Calculated properties

We ran PET-OMat-S (machine-learned potential) on RbCaF3 [Pm-3m] and found that its polycrystalline longitudinal sound velocity is 5.005 km/s, its speed of sound (shear waves, polycrystal) is 2.814 km/s and its ΘD (elastic) is 352.9 K. When it is measured, the longitudinal speed of sound is 5.028 km/s (cubic perovskite, 298 K, isotropic Hill average of measured single-crystal elastic constants, ultrasonic pulse), the transverse speed of sound is 2.821 km/s (cubic perovskite, 298 K, isotropic Hill average of measured single-crystal elastic constants, ultrasonic pulse) and the Debye temperature is 358.7 K (perovskite, 298 K, from elastic constants, Hill average of measured single-crystal constants, ultrasonic pulse).